Simulation summary

* HfZrO4 (Pc), Al on Zr's site next to W on Hf's site, polar orthorhombic phase, Hf and Zr in alternate (001) planes, charge -3, spin 1, about C1 symmetry, nucleus: Zr with 7 O at 2.06 to 2.45 Å and 1 W at 2.77 Å, 2.77 Å from the atom with the most spin: r2SCAN on HSE06 geometries (remark: hardly checked against measurements for such a metal; the isotropic part lacks core polarization; in a test radical the isotropic part was over 25% off the all-electron value) axial hyperfine parameter b of ⁹¹Zr (defined by A∥ = a + 2b) 1.27 MHz
* baddeleyite (ZrO$_{2}$), Sc–C complex ($\mathrm{Sc_{Zr}}$–$\mathrm{C_{O}}$), charge 0, spin 1/2, on the O site with 3 Zr at a mean 2.09 Å, about C1 symmetry, nucleus: Zr with 6 O at 2.04 to 2.34 Å and 1 C at 2.41 Å, 2.41 Å from the atom with the most spin: DD-PBE0 on HSE06 geometries (remark: this charge is never the stable one; the isotropic part lacks core polarization) axial hyperfine parameter b of ⁹¹Zr (defined by A∥ = a + 2b) -4.02 MHz